First-principles data

Formula; Case; Functional; Length of the O–H bond to the most positive H atom [Å]; Zero-point energy [kJ mol⁻¹]; Number of atoms coordinated to Cd
aqueous [Cd(C6H6O7)(H2O)3]; "distorted octahedral, singlet, ligand bound by 1 alcohol OH and 2 carboxyl O, protonated at carboxyl O and coordinated alcohol O; ligand, in any protonation state: citrate"; B3LYP-D4/C-PCM with no outer waters; 0.972; 527.3; 6